orthorhombic Ca<sub>4</sub>SSe<sub>3</sub> [Cmmm, orthorhombic], -3.6% biaxial strain in the (001) plane | PET-OMAD-S (machine-learned potential) | cell volume per atom 23 Å³/atom